{"formula": "CaLuAgTe3", "sg": "R3m", "xc": "r2SCAN+rVV10", "E_form [eV atom⁻¹]": -1.26}
{"formula": "BaRh2SiS6", "sg": "Cc", "xc": "DFT (r2SCAN)", "E_form [eV atom⁻¹]": -1.06}
{"formula": "CaGa2WTe6", "sg": "P-1", "xc": "DFT (r2SCAN)", "E_form [eV atom⁻¹]": -0.57}
{"formula": "SrLa2NiTe5", "sg": "P1", "xc": "DFT (r2SCAN)", "E_form [eV atom⁻¹]": -1.41}
{"formula": "NbCrPt5", "sg": "Cm", "xc": "DFT (r2SCAN)", "E_form [eV atom⁻¹]": -0.54}
{"formula": "IrSiO4", "sg": "P2_1", "xc": "DFT (r2SCAN)", "E_form [eV atom⁻¹]": -1.88}
{"formula": "ScNi2Pd4", "sg": "Cmmm", "xc": "DFT (r2SCAN)", "E_form [eV atom⁻¹]": -0.46}
{"formula": "Ti3AuSb5", "sg": "C2/m", "xc": "r2SCAN+rVV10", "E_form [eV atom⁻¹]": -0.37}
{"formula": "Ni2HfO4", "sg": "P2_1/c", "xc": "r2SCAN+U", "E_form [eV atom⁻¹]": -2.33}
{"formula": "CoAlB3O7(OH)", "sg": "Cmce", "xc": "DFT (r2SCAN)", "E_form [eV atom⁻¹]": -2.30}
{"formula": "Zr3B2", "sg": "P4/mbm", "xc": "DFT (r2SCAN)", "E_form [eV atom⁻¹]": -0.48}
{"formula": "GaTiAsO6", "sg": "P321", "xc": "r2SCAN+rVV10", "E_form [eV atom⁻¹]": -2.26}
{"formula": "La2Fe3RhGe4", "sg": "P-4m2", "xc": "DFT (r2SCAN)", "E_form [eV atom⁻¹]": -0.56}
{"formula": "FeCoPd14Be16", "sg": "Fm-3m", "xc": "DFT (r2SCAN)", "E_form [eV atom⁻¹]": -0.52}
{"formula": "Ta2CuB2", "sg": "C2/m", "xc": "DFT (r2SCAN)", "E_form [eV atom⁻¹]": -0.69}
{"formula": "MgSnSe", "sg": "P4/nmm", "xc": "r2SCAN+rVV10", "E_form [eV atom⁻¹]": -0.91}